Computed values

[RPBE//rev-vdW-DF2] reaction Rh(acac)(CO)2(g) + 27/4 O2(g) → Rh(s) + 7 CO2(g) + 7/2 H2O(g), acac: acetylacetonate (remark: this method missed its lab check, putting depositions too far uphill): ΔE_rxn (electronic) = -28.14 eV, free energy of reaction, ΔG_r, at 200 °C and a partial pressure of 1 bar for each gas = -29.50 eV, free energy of reaction, ΔG_r, at 300 °C and a partial pressure of 1 bar for each gas = -29.81 eV, free energy of reaction, ΔG_r, at 400 °C and a partial pressure of 1 bar for each gas = -30.11 eV
[RPBE//rev-vdW-DF2] 1:1 reaction of gaseous Co(CO)4 and SiH2I2 yielding solid CoSi plus 4 CO and 2 HI in the gas phase (remark: this method missed its lab check, putting depositions too far uphill): ΔE_rxn (electronic) = 2.32 eV, free energy of reaction, ΔG_r, at 200 °C and a partial pressure of 1 bar for each gas = -0.35 eV, free energy of reaction, ΔG_r, at 300 °C and a partial pressure of 1 bar for each gas = -0.85 eV, free energy of reaction, ΔG_r, at 400 °C and a partial pressure of 1 bar for each gas = -1.35 eV
[RPBE//rev-vdW-DF2] reaction MoOCl4(g) + 3 SiH4(g) → Mo(s) + 2 SiCl2(g) + SiH3OH(g) + 4 H2(g) (remark: this method missed its lab check, putting depositions too far uphill): ΔE_rxn (electronic) = 0.01 eV, free energy of reaction, ΔG_r, at 200 °C and a partial pressure of 1 bar for each gas = -2.06 eV, free energy of reaction, ΔG_r, at 300 °C and a partial pressure of 1 bar for each gas = -2.48 eV, free energy of reaction, ΔG_r, at 400 °C and a partial pressure of 1 bar for each gas = -2.89 eV
[RPBE//rev-vdW-DF2] reaction 7 CoSi(s) + Co(acac)3(g) → 4 Co2Si(s) + 3 SiO2(s) + 39/4 C(s) + 21/4 CH4(g), acac: acetylacetonate (remark: this method missed its lab check, putting depositions too far uphill): ΔE_rxn (electronic) = -13.02 eV, free energy of reaction, ΔG_r, at 200 °C and a partial pressure of 1 bar for each gas = -15.33 eV, free energy of reaction, ΔG_r, at 300 °C and a partial pressure of 1 bar for each gas = -15.73 eV, free energy of reaction, ΔG_r, at 400 °C and a partial pressure of 1 bar for each gas = -16.12 eV
[rev-vdW-DF2] reaction Ni(iPr-dad)2(g) + Si2H6(g) → NiSi2(s) + 4 CH3C(CH2)NH2(g) + 2 C2H4(g) + H2(g), iPr-dad: 1,4-diisopropyl-1,4-diazabutadiene (remark: this method missed its lab check, putting depositions too far uphill): ΔE_rxn (electronic) = 0.38 eV, free energy of reaction, ΔG_r, at 200 °C and a partial pressure of 1 bar for each gas = -3.69 eV, free energy of reaction, ΔG_r, at 300 °C and a partial pressure of 1 bar for each gas = -4.53 eV, free energy of reaction, ΔG_r, at 400 °C and a partial pressure of 1 bar for each gas = -5.36 eV
[RPBE//rev-vdW-DF2] conversion of gas-phase Ru(CO)4 to solid elemental ruthenium and 4 equiv of CO gas (remark: this method missed its lab check, putting depositions too far uphill): ΔE_rxn (electronic) = 2.02 eV, free energy of reaction, ΔG_r, at 200 °C and a partial pressure of 1 bar for each gas = -0.09 eV, free energy of reaction, ΔG_r, at 300 °C and a partial pressure of 1 bar for each gas = -0.50 eV, free energy of reaction, ΔG_r, at 400 °C and a partial pressure of 1 bar for each gas = -0.89 eV
[RPBE//rev-vdW-DF2] reaction Ir(acac)(CO)2(g) + 3 H2O(g) → Ir(s) + 7 CO(g) + 13/2 H2(g), acac: acetylacetonate (remark: this method missed its lab check, putting depositions too far uphill): ΔE_rxn (electronic) = 8.65 eV, free energy of reaction, ΔG_r, at 200 °C and a partial pressure of 1 bar for each gas = 0.82 eV, free energy of reaction, ΔG_r, at 300 °C and a partial pressure of 1 bar for each gas = -0.47 eV, free energy of reaction, ΔG_r, at 400 °C and a partial pressure of 1 bar for each gas = -1.76 eV
[r2SCAN+rVV10//rev-vdW-DF2] the reaction PtF6(g) + 5/6 Si3H8(g) → PtSi(s) + 3/2 SiF4(g) + 10/3 H2(g) (remark: this method missed its lab check, putting depositions too far uphill): ΔE_rxn (electronic) = -18.78 eV, free energy of reaction, ΔG_r, at 200 °C and a partial pressure of 1 bar for each gas = -20.22 eV, free energy of reaction, ΔG_r, at 300 °C and a partial pressure of 1 bar for each gas = -20.50 eV, free energy of reaction, ΔG_r, at 400 °C and a partial pressure of 1 bar for each gas = -20.77 eV
[rev-vdW-DF2] conversion of gas-phase W(CH3)6 to solid elemental tungsten and 6 equiv of CH3 gas (remark: this method missed its lab check, putting depositions too far uphill): ΔE_rxn (electronic) = 7.52 eV, free energy of reaction, ΔG_r, at 200 °C and a partial pressure of 1 bar for each gas = 3.20 eV, free energy of reaction, ΔG_r, at 300 °C and a partial pressure of 1 bar for each gas = 2.43 eV, free energy of reaction, ΔG_r, at 400 °C and a partial pressure of 1 bar for each gas = 1.66 eV
[RPBE//rev-vdW-DF2] reaction 3 [Al(N(CH3)2)3]2(g) + Ru(CO)5(g) → RuAl6(s) + 9 HN(CH3)2(g) + 9 CH3NCH2(g) + 5 CO(g) (remark: this method missed its lab check, putting depositions too far uphill): ΔE_rxn (electronic) = 14.37 eV, free energy of reaction, ΔG_r, at 200 °C and a partial pressure of 1 bar for each gas = -1.90 eV, free energy of reaction, ΔG_r, at 300 °C and a partial pressure of 1 bar for each gas = -5.01 eV, free energy of reaction, ΔG_r, at 400 °C and a partial pressure of 1 bar for each gas = -8.09 eV
[RPBE//rev-vdW-DF2] reaction Rh(Me-amd)(CO)2(g) + 2 SiH2I2(g) → RhSi(s) + SiI4(g) + CH3CHNCH3(g) + HCN(g) + 2 CO(g) + 5/2 H2(g), Me-amd: N,N'-dimethylacetamidinate (remark: this method missed its lab check, putting depositions too far uphill): ΔE_rxn (electronic) = 1.17 eV, free energy of reaction, ΔG_r, at 200 °C and a partial pressure of 1 bar for each gas = -1.90 eV, free energy of reaction, ΔG_r, at 300 °C and a partial pressure of 1 bar for each gas = -2.45 eV, free energy of reaction, ΔG_r, at 400 °C and a partial pressure of 1 bar for each gas = -3.01 eV
[RPBE//rev-vdW-DF2] reaction 5/2 [AlCl3]2(g) + TiF4(g) + 7/2 H2(g) → TiAl(s) + 4 AlCl2F(g) + 7 HCl(g) (remark: this method missed its lab check, putting depositions too far uphill): ΔE_rxn (electronic) = 9.20 eV, free energy of reaction, ΔG_r, at 200 °C and a partial pressure of 1 bar for each gas = 5.96 eV, free energy of reaction, ΔG_r, at 300 °C and a partial pressure of 1 bar for each gas = 5.32 eV, free energy of reaction, ΔG_r, at 400 °C and a partial pressure of 1 bar for each gas = 4.68 eV
[RPBE//rev-vdW-DF2] reaction Mo(N(CH3)2)4(g) + 8 SiHCl3(g) → MoSi2(s) + 6 SiCl4(g) + 4 CH3NCH2(g) + 6 H2(g) (remark: this method missed its lab check, putting depositions too far uphill): ΔE_rxn (electronic) = 1.57 eV, free energy of reaction, ΔG_r, at 200 °C and a partial pressure of 1 bar for each gas = -3.13 eV, free energy of reaction, ΔG_r, at 300 °C and a partial pressure of 1 bar for each gas = -3.94 eV, free energy of reaction, ΔG_r, at 400 °C and a partial pressure of 1 bar for each gas = -4.75 eV
[RPBE//rev-vdW-DF2] the reaction TiBr4(g) + 4 SiH2I2(g) → TiSi2(s) + 2 SiI2(g) + 4 HBr(g) + 4 HI(g) (remark: this method missed its lab check, putting depositions too far uphill): ΔE_rxn (electronic) = 8.04 eV, free energy of reaction, ΔG_r, at 200 °C and a partial pressure of 1 bar for each gas = 4.62 eV, free energy of reaction, ΔG_r, at 300 °C and a partial pressure of 1 bar for each gas = 3.98 eV, free energy of reaction, ΔG_r, at 400 °C and a partial pressure of 1 bar for each gas = 3.35 eV
[r2SCAN+rVV10//rev-vdW-DF2] reaction Ni(PF3)4(g) + 3/2 AlH(CH3)2(g) → NiAl(s) + 1/2 Al(CH3)3(g) + 4 PF3(g) + 3/2 CH4(g) (remark: this method missed its lab check, putting depositions too far uphill): ΔE_rxn (electronic) = -0.54 eV, free energy of reaction, ΔG_r, at 200 °C and a partial pressure of 1 bar for each gas = -2.87 eV, free energy of reaction, ΔG_r, at 300 °C and a partial pressure of 1 bar for each gas = -3.34 eV, free energy of reaction, ΔG_r, at 400 °C and a partial pressure of 1 bar for each gas = -3.79 eV
[RPBE//rev-vdW-DF2] the reaction Co(iPr-dad)2(g) + 2 SiH4(g) → CoSi2(s) + 2 CH3CN(g) + 6 C2H2(g) + 8 H2(g) + 2 NH3(g), iPr-dad: 1,4-diisopropyl-1,4-diazabutadiene (remark: this method missed its lab check, putting depositions too far uphill): ΔE_rxn (electronic) = 13.32 eV, free energy of reaction, ΔG_r, at 200 °C and a partial pressure of 1 bar for each gas = 1.02 eV, free energy of reaction, ΔG_r, at 300 °C and a partial pressure of 1 bar for each gas = -1.17 eV, free energy of reaction, ΔG_r, at 400 °C and a partial pressure of 1 bar for each gas = -3.38 eV